Compound  Symmetry  Case  Functional  Remark  γ_surf [J/m2]
CoMnS3 (cobalt manganese sulfide)  P21/m, No. 11  (100) slab, d_slab = 17.0 Å  r²SCAN  doubtful  0.6